First-principles data

Sn3Ge5Si4 [Pm] by PET-OMat-S (machine-learned potential) -> ΔHf 0.09 eV atom⁻¹
Sn3Ge5C2 [Imm2] by PET-OMAD-S (machine-learned potential) -> ΔHf 0.51 eV atom⁻¹
La3PdGe3 [Imm2] by DFT-r2SCAN -> ΔHf -0.95 eV atom⁻¹
In2PSb [Ima2] by DFT-PBEsol -> ΔHf -0.09 eV atom⁻¹
In4Al4N2AsP5 [Imm2] by PET-MAD-S 1.6 (machine-learned potential) -> ΔHf -0.44 eV atom⁻¹
Sr2PdAg3Sb4 [P-4m2] by PET-MAD-S 1.6 (machine-learned potential) -> ΔHf -0.52 eV atom⁻¹
BaIrSbO6 [P312] by BLYP (remark: doubtful: it includes the strain energy of another functional's geometry) -> ΔHf -1.54 eV atom⁻¹
In3Ga2As3PSb [Cm] by SevenNet-l3i5+D3(BJ) (machine-learned potential) -> ΔHf -0.15 eV atom⁻¹
Ir5ZnAl4 [P4/mmm] by DFT-r2SCAN -> ΔHf -0.92 eV atom⁻¹
Ta2WS5Se [Cm] by r2SCAN-L (remark: doubtful: it includes the strain energy of another functional's geometry) -> ΔHf -1.03 eV atom⁻¹
TiV3O8 [C222] by AM05 (remark: doubtful: it includes the strain energy of another functional's geometry) -> ΔHf -2.63 eV atom⁻¹
TiTe4 [P4/mcc] by DFT-PBEsol -> ΔHf -0.45 eV atom⁻¹